First-principles data

amorphous Ga-Zn mixed oxide with a molar Ga-to-Zn ratio of 1:2, O atom (bonded to 1 Ga and 3 Zn at 1.89 to 2.09 Å), defect-free, melt-quenched sample 7
functional: HSE06 on r2SCAN geometries
remark: such values missed their lab check; a learned potential made the glass
¹⁷O quadrupole coupling constant (C_Q): -2.22 MHz

amorphous InGaZnO_x (In/Ga/Zn molar ratio 3/2/1), O atom (bonded to 2 In, 1 Ga and 1 Zn; 3.88 Å from the defect) at interstitial H (charge -1; as H on metal; nearest metals Zn at 1.7 Å, Zn at 1.8 Å, Ga at 3.1 Å, Zn at 3.1 Å and Ga at 3.2 Å)
functional: r²SCAN
remark: such values missed their lab check; a learned potential made the glass; usually not the lowest form at this charge
¹⁷O quadrupole coupling constant (C_Q): -2.69 MHz
quadrupolar asymmetry: 0.77

amorphous InGaZnO_x (In/Ga/Zn molar ratio 1/3/6), O atom (bonded to 1 In, 1 Ga and 2 Zn; 2.98 Å from the defect) at an O vacancy with one H 2.5 Å away (charge -1; as H on metal; the missing O was bonded to 1 Ga and 2 Zn; the metals nearest to the vacant site are Zn at 1.3 Å, Ga at 1.7 Å, Ga at 2.8 Å, Zn at 2.9 Å and Zn at 3.4 Å)
functional: HSE06 on r2SCAN geometries
remark: such values missed their lab check; a learned potential made the glass; metals trap two of the electrons, and in HSE06 such forms are almost never as stable as charge +1
¹⁷O quadrupole coupling constant (C_Q): 1.70 MHz

amorphous In-Zn oxide (In:Zn = 2:1), O atom (bonded to 2 In and 2 Zn; 3.72 Å from the defect) at an O vacancy (charge +2; the missing O was bonded to 2 In and 1 Zn; nearest metals Zn at 1.5 Å, In at 2.1 Å, Zn at 2.7 Å, In at 2.9 Å and Zn at 3.1 Å)
functional: LAK on r2SCAN geometries
remark: such values missed their lab check; a learned potential made the glass
¹⁷O quadrupole coupling constant (C_Q): 2.48 MHz

amorphous Ga-Zn oxide (Ga:Zn = 2:1), O atom (bonded to 1 Ga and 2 Zn; 3.91 Å from the defect) at interstitial H (charge -1; as a hydroxyl; nearest metals Ga at 2.5 Å, Zn at 2.5 Å, Zn at 2.5 Å, Zn at 2.6 Å and Ga at 2.7 Å)
functional: r²SCAN
remark: such values missed their lab check; a learned potential made the glass; metals trap two of the electrons; includes a lasting rearrangement of the glass; the sign means little, as η is near 1
¹⁷O quadrupole coupling constant (C_Q): 4.43 MHz
quadrupolar asymmetry: 0.96

amorphous In-Ga-Zn oxide (In:Ga:Zn = 1:2:1), O atom (bonded to 1 Ga and 2 Zn; 2.53 Å from the defect) at interstitial H (charge -1; as H on metal; nearest metals Ga at 1.6 Å, Ga at 1.8 Å, Ga at 2.8 Å, In at 3.0 Å and Ga at 3.2 Å)
functional: HSE06 on r2SCAN geometries
remark: such values missed their lab check; a learned potential made the glass; usually not the lowest form at this charge
¹⁷O quadrupole coupling constant (C_Q): 5.89 MHz

amorphous InGaZnO_x (In/Ga/Zn molar ratio 1/4/1), O atom (neighbours Ga at 1.93 Å (which has 3 O), Ga at 1.93 Å (4 O), Zn at 1.96 Å (4 O), In at 2.53 Å (6 O); 2.78 Å from the defect) at an O vacancy holding one H (charge +1; as H on metal; the missing O was bonded to 1 In, 2 Ga and 1 Zn; nearest metals Ga at 1.8 Å, In at 2.3 Å, Ga at 2.8 Å, Zn at 2.9 Å and Zn at 3.2 Å)
functional: HSE06 on r2SCAN geometries
remark: such values missed their lab check; a learned potential made the glass; the sign means little, as η is near 1
¹⁷O quadrupole coupling constant (C_Q): 2.86 MHz
quadrupolar asymmetry: 0.99

amorphous Ga-Zn mixed oxide with a molar Ga-to-Zn ratio of 1:5, O atom (bonded to 1 Ga and 3 Zn at 1.89 to 2.01 Å), defect-free, melt-quenched sample 5
functional: HSE06 on r2SCAN geometries
remark: such values missed their lab check; a learned potential made the glass
¹⁷O quadrupole coupling constant (C_Q): 2.91 MHz

amorphous In-Zn mixed oxide with a molar In-to-Zn ratio of 5:1, O atom (bonded to 3 In and 1 Zn at 2.04 to 2.49 Å), defect-free, melt-quenched sample 7
functional: HSE06 on r2SCAN geometries
remark: such values missed their lab check; a learned potential made the glass
¹⁷O quadrupole coupling constant (C_Q): 3.42 MHz

underdense amorphous InGaZnO₄ of density 5.24 g/cm³, O atom (neighbours Ga at 1.84 Å (which has 4 O), Zn at 1.91 Å (4 O), Zn at 1.97 Å (5 O), In at 2.63 Å (4 O); H at 2.05 Å; 2.05 Å from the defect) at an O vacancy with one H 3.1 Å away (charge -1; as H on metal; the missing O was bonded to 1 In, 2 Ga and 1 Zn; the metals nearest to the vacant site are Zn at 1.6 Å, In at 2.0 Å, Ga at 2.3 Å, In at 3.2 Å and Ga at 3.4 Å)
functional: HSE06 on r2SCAN geometries
remark: such values missed their lab check; a learned potential made the glass; it may ionize in a larger cell; metals trap two of the electrons, and in HSE06 such forms are almost never as stable as charge +1; the sign means little, as η is near 1
¹⁷O quadrupole coupling constant (C_Q): 3.12 MHz
quadrupolar asymmetry: 0.86

amorphous Ga-Zn mixed oxide with a molar Ga-to-Zn ratio of 5:1, O atom (bonded to 3 Ga; 2.72 Å from the defect) at an O vacancy holding one H (charge -1; as H on metal; the missing O was bonded to 3 Ga; nearest metals Ga at 1.5 Å, Ga at 1.5 Å, Ga at 1.8 Å, Ga at 3.3 Å and Ga at 3.5 Å)
functional: HSE06 on r2SCAN geometries
remark: such values missed their lab check; a learned potential made the glass; metals trap two of the electrons
¹⁷O quadrupole coupling constant (C_Q): 5.72 MHz

amorphous In-Ga mixed oxide with a molar In-to-Ga ratio of 1:5, O atom (bonded to 1 In and 2 Ga; 3.88 Å from the defect) at an O vacancy (charge +2; the missing O was bonded to 1 In and 2 Ga; nearest metals Ga at 1.9 Å, In at 2.2 Å, Ga at 2.3 Å, Ga at 3.2 Å and Ga at 3.3 Å)
functional: HSE06 on r2SCAN geometries
remark: such values missed their lab check; a learned potential made the glass
¹⁷O quadrupole coupling constant (C_Q): 5.57 MHz

amorphous In-Ga-Zn oxide (In:Ga:Zn = 1:1:4), O atom (bonded to 1 In and 3 Zn at 1.89 to 2.23 Å), defect-free, quenched sample 6
functional: r²SCAN
remark: such values missed their lab check; a learned potential made the glass
¹⁷O quadrupole coupling constant (C_Q): -2.22 MHz
quadrupolar asymmetry: 0.78

amorphous In-Ga-Zn oxide (In:Ga:Zn = 2:1:2), O atom (bonded to 1 In, 1 Ga and 1 Zn; 2.67 Å from the defect) at interstitial H (charge -1; as H on metal; nearest metals In at 1.8 Å, In at 2.2 Å, Ga at 2.7 Å, Zn at 2.8 Å and Ga at 2.9 Å)
functional: r²SCAN
remark: such values missed their lab check; a learned potential made the glass; usually not the lowest form at this charge
¹⁷O quadrupole coupling constant (C_Q): 4.15 MHz
quadrupolar asymmetry: 0.17

amorphous In-Ga mixed oxide with a molar In-to-Ga ratio of 1:1, O atom (bonded to 2 In and 1 Ga; 2.37 Å from the defect) at an O vacancy holding one H (charge +1; as H on metal; the missing O was bonded to 2 In and 2 Ga; nearest metals Ga at 1.6 Å, In at 2.2 Å, In at 2.3 Å, Ga at 2.6 Å and Ga at 3.6 Å)
functional: LAK on r2SCAN geometries
remark: such values missed their lab check; a learned potential made the glass
¹⁷O quadrupole coupling constant (C_Q): 4.51 MHz

amorphous In-Ga mixed oxide with a molar In-to-Ga ratio of 1:2, O atom (bonded to 2 In and 2 Ga at 1.90 to 2.38 Å), defect-free, melt-quenched sample 6
functional: HSE06 on r2SCAN geometries
remark: such values missed their lab check; a learned potential made the glass
¹⁷O quadrupole coupling constant (C_Q): -2.36 MHz